DFT results

Compound & System & Theory & Shortest central atom–ligand distance d(Co–C) [Å] & Longest centre–ligand distance r$_{max}$(Co–C) [Å] & ∠C–Co–C [°] & Smallest C-Co-MeCp angle [degrees] & Largest C-Co-MeCp angle [degrees] \\
\hline
gaseous Co(MeCp)(CO)2⁻ & doublet, anion of: dicarbonyl(methylcyclopentadienyl)cobalt & ωB97X-D3(BJ) & 1.784 & 2.372 & 98 & 130 & 132 \\